We ran r2SCAN+U on a neutral oxygen monovacancy (V_O) in brownmillerite-type GaMnCa2O5 (space group #46) (8c position, (x, y, z) = (0.01, 0.75, 0.24), oxygen-rich environment) and found that its formation energy is 3.55 eV.
When tungsten on the tantalum site (W_Ta) in baddeleyite-type TaON is calculated with HSE, the (+/0) defect level above the top of the valence band is 2.38 eV, the donor ionization energy (+/0) is 0.77 eV, the acceptor ionization energy (0/-) is 2.79 eV and the (0/-) defect level below the bottom of the conduction band is 0.36 eV.
When Ba on Bi's site in Ba2Bi2O5 (space group P21/c) is calculated with HSE, the (+/-) defect level above the top of the valence band is 0.73 eV and the (+/-) defect level below the bottom of the conduction band is 2.28 eV.
When fluorine on the oxygen site (F_O) in Zn2SiO4-III (space group #62) (8d site (0.16, 0.55, 0.8)) is calculated with HSE, the (+/0) defect level above the top of the valence band is 4.58 eV, the donor ionization energy (+/0) is 0.12 eV, the acceptor ionization energy (0/-) is 4.64 eV and the (0/-) defect level below the bottom of the conduction band is 0.07 eV.
We ran r²SCAN on a defect pair of niobium on the hafnium site and sulfur on the oxygen site (Nb_Hf–S_O) in monoclinic HfO2 (space group #14) (remark: some electrons of Nb_Hf–S_O(-2) may be the host's own; a level of Nb_Hf–S_O may be missing) and found that its (-/2-) defect level above the top of the valence band is 4.66 eV.
We ran r²SCAN on the (010) surface of BiScO4 (bismuth scandium oxide) (space group #13) (terminated by 2 O over Bi) and found that its surface energy is 1.25 J/m².
We ran r²SCAN on the (10-1) surface of Sc2GeO5 (space group #15) (terminated by O over ScO) and found that its calculated surface bandgap Eg is 4.69 eV.
When the (10-10) surface of rhabdophane-type NdPO4 (terminated by 2 O over NdP, from the bulk band edges) is calculated with HSE (remark: 4f levels left out), the CBM depth below vacuum is 1.59 eV.
We ran r2SCAN+rVV10 on C7H6CuN4 (space group Cmcm) and found that its E_exf per unit area is 13.8 meV/Å², its energy cost per atom of exfoliating a layer is 25 meV atom⁻¹, its monolayer E_vac − E_VBM is 5.00 eV and its depth of the monolayer conduction band minimum below the vacuum level is 3.24 eV.
We ran r²SCAN on the (01-12) surface of delafossite-type TaCuN2 (terminated by N over CuTa) and found that its isotropic part of the surface stress tensor (positive for tension) is 0.5 N/m.
When the (001) surface of AuGeP (space group #5) (terminated by Ge over Au) is calculated with r²SCAN, the surface energy is 1.33 J/m².
When the (100) surface of K2NaNiF6 (potassium sodium nickel fluoride) (space group #139) (terminated by 2 F over K2NaNiF2, from the bulk band edges) is calculated with r2SCAN+U, the CBM depth below vacuum is 6.36 eV.
When C5H2N2O6U (space group #15) is calculated with r2SCAN+rVV10, the shortest N–H distance is 1.03 Å, the shortest C–H distance is 1.07 Å, the shortest C–O distance is 1.26 Å, the shortest C–N distance is 1.32 Å and the shortest U–O distance is 1.77 Å.
We ran r2SCAN with HSE06 band edges on molybdenum at a substitutional site (Mo_Si) in Si (defect formation energy minimized over growth conditions) (remark: further charges may be stable) and found that its defect formation energy of the +2 charge state for EF at the valence band edge is 4.95 eV, its defect formation energy of the +1 charge state for EF at the valence band edge is 4.54 eV, its defect formation energy of the 0 charge state for EF at the valence band edge is 4.23 eV, its defect formation energy of the -1 charge state for EF at the valence band edge is 5.36 eV and its defect formation energy of the -2 charge state for EF at the valence band edge is 6.91 eV.
We ran r²SCAN on the (101) surface of YMnSe3 (yttrium manganese selenide) (space group #62) (terminated by Se over Y) and found that its surface energy is 0.34 J/m².
We ran r2SCAN+rVV10 on the (100) surface of In6Se7 (indium selenide) (space group #11) (terminated by InSe over Se) and found that its surface energy is 0.50 J/m².
We ran r2SCAN+rVV10 with HSE06 band edges on zinc on the indium site (Zn_In) in AgMg2InSe4 (silver magnesium indium selenide) (space group #8) (defect formation energy minimized over growth conditions) (remark: further charges may be stable) and found that its formation energy (EF = Eg/2) is 0.39 eV.
We ran HSE on a random alloy of Cd0.257Zn0.743Te (space group F-43m) and found that its bandgap calculated with spin–orbit coupling (SOC) is 1.80 eV and its calculated Eg bowing factor is 0.30 eV.
When the (110) surface of Ba4HfAs4 (space group P42/nmc) (ending in 2 Ba over 2 As) is calculated with r2SCAN+rVV10, the Δz of surface Ba (positive away from the slab center) is -0.08 Å.
We ran r²SCAN on the (111) surface of CsCl-type InRh (terminated by Rh over In) and found that its vacuum work function is 4.51 eV.
When zinc on the copper site (Zn_Cu) in cuprite Cu2O (defect formation energy minimized over growth conditions) is calculated with r2SCAN with HSE06 band edges (remark: further charges may be stable), the formation energy (EF = Eg/2) is 1.73 eV.
When Sr2YCu2NbO8 (space group P4/mmm) is calculated with r²SCAN, the convex hull distance ΔE_hull is 44 meV atom⁻¹, the crystal binding energy relative to isolated atoms is 5.79 eV atom⁻¹ and the crystal density is 5.83 g/cc.
When the (01-12) surface of BiInS2 (space group R-3m) (ending in S over BiIn) is calculated with r2SCAN+rVV10, the surface energy is 0.39 J/m².
When a neutral tin monovacancy (V_Sn) in Sc-Fe-Sn compound Sc12Fe6Sn (space group #204) (Sn-rich limit) is calculated with r²SCAN, the unrelaxed E_form is 4.21 eV and the variation of the total magnetic moment is -1.5 μB.
When the (0001) surface of D019 PtCo3 (terminated by PtCo3 over PtCo3) is calculated with r²SCAN, the Δz of surface Co (positive away from the slab center) is -0.07 Å and the Δz of surface Pt (positive away from the slab center) is 0.06 Å.
We ran r²SCAN on the (114) surface of ordered Hf0.5Zr0.5O2 (space group #88) (terminated by half a layer of O over half a layer of O and HfZr, from the bulk band edges) and found that its valence band maximum below the vacuum level is 8.28 eV.
When the (010) surface of Ga2BaO3S (space group #44) (terminated by Ba2S2 over 2 O, from the bulk band edges) is calculated with r²SCAN, the valence band maximum below the vacuum level is 5.68 eV.
We ran HSE on the (210) surface of Ba6ZrS8 (barium zirconium sulfide) (space group #225) (terminated by Ba2S2 (out of Ba4S2) over S, from the bulk band edges) and found that its valence band maximum below the vacuum level is 5.31 eV.
We ran r2SCAN with HSE06 band edges on a platinum interstitial (Pt_i) in beta-SiC (defect formation energy minimized over growth conditions) (remark: further charges may be stable) and found that its defect formation energy of the +3 charge state for EF at the valence band edge is 7.94 eV, its defect formation energy of the +2 charge state for EF at the valence band edge is 7.33 eV, its defect formation energy of the +1 charge state for EF at the valence band edge is 8.25 eV and its defect formation energy of the 0 charge state for EF at the valence band edge is 9.61 eV.
We ran HSE on a random solid solution of CuAl0.625Ga0.375Te2 (space group #122) and found that its calculated VBM–CBM gap is 1.80 eV.
When the (100) surface of LaIr2SnP (lanthanum iridium tin phosphide) (space group #129) (terminated by LaIr2SnP over LaIr2SnP) is calculated with r²SCAN, the vacuum work function is 3.84 eV.
When a hydrogen interstitial (H_i) in Be2RbP3O10 (space group #15) (defect formation energy minimized over growth conditions) is calculated with r2SCAN with HSE06 band edges, the defect formation energy of the +1 charge state for EF at the valence band edge is -2.13 eV and the defect formation energy of the -1 charge state for EF at the valence band edge is 6.03 eV.